compound	space group	system	functional	smallest eigenvalue of the on-site force-constant matrix of Pb [eV/Å²]	on-site force constant of Pb along the intermediate principal axis [eV/Å²]	maximum principal value of the onsite force-constant tensor Φ_ii of the lead atom [eV/Å²]
ZnInGaO4	No. 160	lead incorporated on the indium sublattice (PbIn), ordered model, charge +1	r2SCAN	13.3	24.9	24.9